DFT results

formula & space group & system & method & remark & result \\
\hline
amorphous 2:1:3 indium-gallium-zinc oxide & - & In atom (neighbours O at 2.07, 2.09 and 2.12 Å; nearest metal In at 3.22 Å; 1.4 Å from the defect) with the most spin in its sphere at an O vacancy (charge +1; the missing O was bonded to 1 In and 2 Zn; nearest metals In at 1.4 Å, Zn at 2.5 Å, Zn at 2.8 Å, In at 3.0 Å and Zn at 3.2 Å) & LAK on r²SCAN geometries & not checked against measurements; a learned potential made the glass; the isotropic part lacks core polarization; this form is never the stable one in HSE06 & isotropic part of the ¹¹⁵In hyperfine tensor 4194 MHz; weakest principal hyperfine coupling to the indium-115 nucleus 4094 MHz; ¹¹⁵In hyperfine coupling tensor principal component (intermediate in magnitude) 4095 MHz; ¹¹⁵In hyperfine coupling tensor principal component (largest in magnitude) 4394 MHz \\
CuAu-I ordered GaInAs2 & P-4m2 & point defect As_In, spin magnetic moments of 0 and 1 μB in charge states +2 and +1, respectively & DD-r²SCAN + one-dimensional multiphonon theory with HSE06 coupling & such values missed their lab check badly, and real capture can be far faster & electron-capture cross section of the +2 charge state at 300 K, direct multiphonon process 1.8e-13 cm² \\